Calculated properties

Q: What does scalar-relativistic PBE0 give for an isolated pair of neutral H and Rb atoms (lowest electronic state found, relative to the separate atoms) (remark: not checked against measurements)?
A: The E_int at R = 2 Å is -1.393 eV.

Q: What does scalar-relativistic MP2 give for a single gas-phase pair of neutral Tc and Cd atoms (lowest state found, referenced to the free atoms) (remark: not checked against measurements)?
A: The E_int at R = 2.6 Å is 0.008 eV.

Task: estimate the scalar-relativistic MP2 result for a single gas-phase pair of neutral C and Ta atoms (lowest state found, referenced to the free atoms) (remark: not checked against measurements; lacks spin-orbit coupling, which matters here).
Answer: E_int at R = 1.4 Å -2.216 eV and E_int at R = 1.5 Å -4.519 eV

Task: estimate the scalar-relativistic CCSD(T) result for a single gas-phase pair of neutral Ga and Nb atoms (lowest state found, referenced to the free atoms) (remark: not checked against measurements).
Answer: E_int at R = 1 Å 140.7 eV, E_int at R = 1.1 Å 91.22 eV, E_int at R = 1.2 Å 59.35 eV, E_int at R = 1.3 Å 38.72 eV, E_int at R = 1.4 Å 25.33 eV and E_int at R = 2 Å 0.449 eV

Task: estimate the scalar-relativistic LDA result for a single gas-phase pair of neutral Sn and Ba atoms (lowest state found, referenced to the free atoms) (remark: not checked against measurements).
Answer: E_int at R = 0.35 Å 9947.2 eV, E_int at R = 0.4 Å 6954.2 eV, E_int at R = 0.45 Å 4984.8 eV, E_int at R = 0.5 Å 3667.3 eV, E_int at R = 0.6 Å 2031.3 eV and E_int at R = 0.7 Å 1203.9 eV

Q: What does scalar-relativistic Hartree-Fock give for a single gas-phase pair of neutral Kr and Pb atoms (lowest state found, referenced to the free atoms) (remark: not checked against measurements; lacks spin-orbit coupling, which matters here)?
A: The E_int at R = 3 Å is 0.280 eV and the E_int at R = 3.25 Å is 0.118 eV.

Q: What does scalar-relativistic LDA give for a single gas-phase pair of neutral Be and Pb atoms (lowest state found, referenced to the free atoms) (remark: not checked against measurements)?
A: The E_int at R = 0.45 Å is 753.9 eV, the E_int at R = 0.5 Å is 561.6 eV, the E_int at R = 0.6 Å is 331.3 eV and the E_int at R = 0.7 Å is 200.5 eV.

Q: What does scalar-relativistic Hartree-Fock give for a single gas-phase pair of neutral Ar and Sb atoms (lowest state found, referenced to the free atoms) (remark: not checked against measurements)?
A: The E_int at R = 3.25 Å is 0.302 eV, the E_int at R = 3.5 Å is 0.155 eV and the E_int at R = 3.75 Å is 0.078 eV.

Q: What does scalar-relativistic LDA give for an isolated pair of neutral He and Cs atoms (lowest electronic state found, relative to the separate atoms) (remark: not checked against measurements)?
A: The E_int at R = 1.4 Å is 8.872 eV, the E_int at R = 1.5 Å is 6.430 eV, the E_int at R = 1.6 Å is 4.627 eV, the E_int at R = 1.8 Å is 2.342 eV, the E_int at R = 2 Å is 1.156 eV and the E_int at R = 2.2 Å is 0.565 eV.

Task: estimate the scalar-relativistic r2SCAN result for a single gas-phase pair of neutral Tc and Sb atoms (lowest state found, referenced to the free atoms) (remark: not checked against measurements).
Answer: E_int at R = 0.8 Å 613.6 eV, E_int at R = 0.9 Å 384.6 eV and E_int at R = 1 Å 249.9 eV

Q: What does scalar-relativistic Hartree-Fock give for a single gas-phase pair of neutral Zr and In atoms (lowest state found, referenced to the free atoms) (remark: not checked against measurements)?
A: The E_int at R = 0.3 Å is 11480.2 eV, the E_int at R = 0.35 Å is 7899.7 eV, the E_int at R = 0.4 Å is 5457.1 eV, the E_int at R = 0.45 Å is 3873.4 eV, the E_int at R = 0.5 Å is 2847.1 eV and the E_int at R = 0.6 Å is 1645.5 eV.

Task: estimate the scalar-relativistic CCSD(T) result for an isolated pair of neutral Li and Bi atoms (lowest electronic state found, relative to the separate atoms) (remark: not checked against measurements; lacks spin-orbit coupling, which matters here).
Answer: E_int at R = 1.3 Å 13.54 eV, E_int at R = 1.4 Å 9.495 eV, E_int at R = 1.5 Å 6.731 eV, E_int at R = 1.6 Å 4.819 eV, E_int at R = 1.8 Å 1.976 eV and E_int at R = 2 Å 0.333 eV

Task: estimate the scalar-relativistic PBE0 result for an isolated pair of neutral Al and Pd atoms (lowest electronic state found, relative to the separate atoms) (remark: not checked against measurements).
Answer: E_int at R = 0.2 Å 10779.1 eV, E_int at R = 0.25 Å 6609.0 eV, E_int at R = 0.3 Å 4343.7 eV, E_int at R = 0.35 Å 3024.8 eV, E_int at R = 0.4 Å 2159.7 eV and E_int at R = 0.45 Å 1549.3 eV

Task: estimate the scalar-relativistic ωB97M-V result for an isolated pair of neutral Pd and I atoms (lowest electronic state found, relative to the separate atoms) (remark: not checked against measurements).
Answer: E_int at R = 0.8 Å 679.6 eV, E_int at R = 0.9 Å 431.5 eV, E_int at R = 1 Å 276.9 eV, E_int at R = 1.1 Å 176.2 eV, E_int at R = 1.2 Å 112.1 eV and E_int at R = 1.3 Å 71.53 eV

Q: What does scalar-relativistic ωB97M-V give for an isolated pair of neutral O and Hg atoms (lowest electronic state found, relative to the separate atoms) (remark: not checked against measurements)?
A: The E_int at R = 1.8 Å is 0.072 eV and the E_int at R = 2 Å is -0.311 eV.

Task: estimate the scalar-relativistic ωB97M-V result for a single gas-phase pair of neutral Se and Pt atoms (lowest state found, referenced to the free atoms) (remark: not checked against measurements).
Answer: E_int at R = 0.8 Å 554.0 eV, E_int at R = 0.9 Å 341.3 eV and E_int at R = 1 Å 212.2 eV

Q: What does scalar-relativistic ωB97M-V give for a single gas-phase pair of neutral Sr and Pb atoms (lowest state found, referenced to the free atoms) (remark: not checked against measurements)?
A: The E_int at R = 0.35 Å is 10557.7 eV, the E_int at R = 0.4 Å is 7287.2 eV, the E_int at R = 0.45 Å is 5116.6 eV, the E_int at R = 0.5 Å is 3656.7 eV, the E_int at R = 0.6 Å is 2008.9 eV and the E_int at R = 0.7 Å is 1186.3 eV.

Task: estimate the scalar-relativistic ωB97M-V result for a single gas-phase pair of neutral Si and Ar atoms (lowest state found, referenced to the free atoms) (remark: not checked against measurements).
Answer: E_int at R = 2.8 Å 0.001 eV

Task: estimate the scalar-relativistic MP2 result for a single gas-phase pair of neutral Al and Co atoms (lowest state found, referenced to the free atoms) (remark: not checked against measurements; less sure, as one determinant describes the pair poorly).
Answer: E_int at R = 1.1 Å 31.60 eV

Task: estimate the scalar-relativistic r2SCAN result for a single gas-phase pair of neutral Cl and Zr atoms (lowest state found, referenced to the free atoms) (remark: not checked against measurements).
Answer: E_int at R = 0.25 Å 7471.2 eV, E_int at R = 0.3 Å 4895.5 eV, E_int at R = 0.35 Å 3405.0 eV, E_int at R = 0.4 Å 2439.4 eV, E_int at R = 0.45 Å 1736.9 eV and E_int at R = 0.5 Å 1264.9 eV

Q: What does scalar-relativistic r2SCAN give for a pair of neutral Sr atoms in vacuum (lowest state found, referenced to the free atoms) (remark: not checked against measurements)?
A: The E_int at R = 0.3 Å is 9122.9 eV, the E_int at R = 0.35 Å is 6097.0 eV, the E_int at R = 0.4 Å is 4251.7 eV, the E_int at R = 0.45 Å is 3102.3 eV, the E_int at R = 0.5 Å is 2265.1 eV and the E_int at R = 0.6 Å is 1222.4 eV.

Q: What does scalar-relativistic CCSD(T) give for an isolated pair of neutral Na and La atoms (lowest electronic state found, relative to the separate atoms) (remark: not checked against measurements)?
A: The E_int at R = 1.1 Å is 73.51 eV, the E_int at R = 1.2 Å is 52.73 eV, the E_int at R = 1.3 Å is 38.42 eV, the E_int at R = 1.4 Å is 28.09 eV, the E_int at R = 1.5 Å is 20.38 eV and the E_int at R = 1.6 Å is 14.53 eV.

Task: estimate the scalar-relativistic MP2 result for a single gas-phase pair of neutral He and Tl atoms (lowest state found, referenced to the free atoms) (remark: not checked against measurements).
Answer: E_int at R = 0.35 Å 749.8 eV, E_int at R = 0.4 Å 531.4 eV, E_int at R = 0.45 Å 384.4 eV and E_int at R = 0.5 Å 283.7 eV

Q: What does scalar-relativistic CCSD(T) give for a single gas-phase pair of neutral Ca and Pd atoms (lowest state found, referenced to the free atoms) (remark: not checked against measurements)?
A: The E_int at R = 0.7 Å is 539.2 eV, the E_int at R = 0.8 Å is 312.2 eV, the E_int at R = 0.9 Å is 186.9 eV, the E_int at R = 1 Å is 115.5 eV, the E_int at R = 1.1 Å is 72.69 eV and the E_int at R = 1.2 Å is 45.75 eV.

Q: What does scalar-relativistic CCSD(T) give for a single gas-phase pair of neutral Li and Hf atoms (lowest state found, referenced to the free atoms) (remark: not checked against measurements; lacks spin-orbit coupling, which matters here)?
A: The E_int at R = 1.3 Å is 9.056 eV, the E_int at R = 1.4 Å is 6.135 eV, the E_int at R = 1.5 Å is 4.312 eV, the E_int at R = 1.6 Å is 3.076 eV, the E_int at R = 1.8 Å is 1.595 eV and the E_int at R = 2 Å is 0.682 eV.

Task: estimate the scalar-relativistic PBE0 result for a single gas-phase pair of neutral H and Ag atoms (lowest state found, referenced to the free atoms) (remark: not checked against measurements).
Answer: E_int at R = 0.05 Å 8839.0 eV, E_int at R = 0.07 Å 5520.9 eV, E_int at R = 0.1 Å 3212.8 eV, E_int at R = 0.125 Å 2219.0 eV, E_int at R = 0.15 Å 1610.0 eV and E_int at R = 0.2 Å 947.6 eV

Task: estimate the scalar-relativistic LDA result for a single gas-phase pair of neutral C and Al atoms (lowest state found, referenced to the free atoms) (remark: not checked against measurements).
Answer: E_int at R = 1.3 Å 3.207 eV, E_int at R = 1.4 Å 0.263 eV, E_int at R = 1.5 Å -1.543 eV and E_int at R = 1.6 Å -2.847 eV

Task: estimate the scalar-relativistic Hartree-Fock result for a single gas-phase pair of neutral Tl and Bi atoms (lowest state found, referenced to the free atoms) (remark: not checked against measurements; lacks spin-orbit coupling, which matters here).
Answer: E_int at R = 1.2 Å 187.4 eV, E_int at R = 1.3 Å 122.2 eV, E_int at R = 1.4 Å 80.45 eV, E_int at R = 1.5 Å 53.41 eV, E_int at R = 1.6 Å 35.74 eV and E_int at R = 1.8 Å 16.36 eV

Task: estimate the scalar-relativistic MP2 result for a single gas-phase pair of neutral H and Li atoms (lowest state found, referenced to the free atoms) (remark: not checked against measurements).
Answer: E_int at R = 1.1 Å -0.745 eV and E_int at R = 1.2 Å -1.433 eV

Q: What does scalar-relativistic MP2 give for an isolated pair of neutral Al and Kr atoms (lowest electronic state found, relative to the separate atoms) (remark: not checked against measurements)?
A: The E_int at R = 3.25 Å is 0.025 eV.

Task: estimate the scalar-relativistic CCSD(T) result for a single gas-phase pair of neutral Y and Ta atoms (lowest state found, referenced to the free atoms) (remark: not checked against measurements).
Answer: E_int at R = 0.9 Å 358.5 eV and E_int at R = 1 Å 222.6 eV

Task: estimate the scalar-relativistic LDA result for a single gas-phase pair of neutral Be and Sr atoms (lowest state found, referenced to the free atoms) (remark: not checked against measurements).
Answer: E_int at R = 1.4 Å 9.486 eV, E_int at R = 1.5 Å 7.076 eV, E_int at R = 1.6 Å 5.419 eV, E_int at R = 1.8 Å 3.287 eV, E_int at R = 2 Å 2.025 eV and E_int at R = 2.2 Å 1.317 eV